First-principles data

Q: What does PBEsol (partly with r²SCAN force constants) + T-matrix and Boltzmann transport give for Br on Si's site in diamond cubic Si in Fd-3m (charge +1, no free-carrier scattering) (remark: the same calculation in r2SCAN missed its lab check on dopants that give free carriers; rough, as it's largely extrapolated to long waves; rough, as its electronic state depends on the k-points)?
A: The lattice thermal conductivity at 300 K (1e21 defects/cm³) is 18.3 W/(m K).

Q: What does LDA give for a rutile TiO₂ supercell (16 formula units) containing 1 oxygen vacancy and 2 Al substituting for Ti (most stable configuration found, (110)-oriented film coherently strained on IrO₂, Cm symmetry, ideal rutile axes with a ≤ b) (remark: not checked against measurements; the rutile cell can't hold a distortion that may lower it; for one orientation of the dopants; the cell is polar, so this may be a frozen ferroelectric's response; undoped rutile TiO2 comes out much too soft; includes local shifts around the defects)?
A: The ionic polarization from formal charges is 29.5 μC/cm².

Q: What does HSE06 give for Al on Nb's site in ferroelectric LiNbO3 in R3c (remark: this charge state isn't settled)?
A: The distance from the Al atom to its nearest neighbour, O (charge +4) is 1.76 Å, the displacement of the Al atom from the lattice site (charge +4) is 0.48 Å, the distance from the Al atom to its nearest neighbour, O (charge +3) is 1.74 Å, the displacement of the Al atom from the lattice site (charge +3) is 0.75 Å, the distance from the Al atom to its nearest neighbour, O (charge +1) is 1.78 Å and the displacement of the Al atom from the lattice site (charge +1) is 0.57 Å.

Q: What does r²SCAN+rVV10 give for a t-HfO₂ (101) slab in vacuum (P42/nmc, 5 cation layers) (reference cell for hkl: 3.6 × 3.6 × 5.2 Å, adsorbate loading per face: 3 H₂O per 45 Å²) (remark: not checked against measurements; it may have no barrier to the lower form; only metastable)?
A: The change from the bulk in the spacing between cation layers 1 and 2 (counted from the surface, mean of both faces) is 3.1 % and the change from the bulk in the spacing between cation layers 2 and 3 (counted from the surface, mean of both faces) is 1.2 %.